Calculations on Zn₂SnSiP₄ in I4̄, #82 with DD-r2SCANH with spin-orbit coupling yield a theoretical energy band gap of 2.03 eV. With r2SCANh, we obtain for Ti₂Si₂O₇ in C2/m, #12 (spin-restricted) a theoretical energy band gap of 1.49 eV. With DD-RSH-CAM with spin-orbit coupling, we obtain for AgZn3GaS5 in P1 a theoretical energy band gap of 3.54 eV. Calculations on CaGeO₃ in I4₁/a, #88 with r²SCAN yield a theoretical energy band gap of 3.43 eV. With HSE06, we obtain for Zn4Se3S in R3m a theoretical energy band gap of 2.48 eV. Calculations on AgCuZnGeTe₄ in I4̄, #82 with an optimally tuned hybrid with spin-orbit coupling yield a theoretical energy band gap of 0.84 eV. With HSE06, we obtain for Li2ZrN2 in P-3m1 a theoretical energy band gap of 2.82 eV. With HSE06, we obtain for NaMgBO3 in C2/c a theoretical energy band gap of 5.66 eV. With r2SCAN+rVV10, we obtain for Ba₂PdZn intermetallic in Amm2, #38 a theoretical energy band gap of 0.00 eV. With r²SCAN, we obtain for strontium lanthanum oxide (Sr₂La₂O₅) in C2/c, #15 a theoretical energy band gap of 3.55 eV. Calculations on indium tungsten oxide (In₆WO₁₂) in R3̄, #148 with HSE06 yield a theoretical energy band gap of 3.71 eV. With HSE06, we obtain for zinc gallium aluminum telluride (ZnGaAlTe₄) in I4̄, #82 a theoretical energy band gap of 1.88 eV.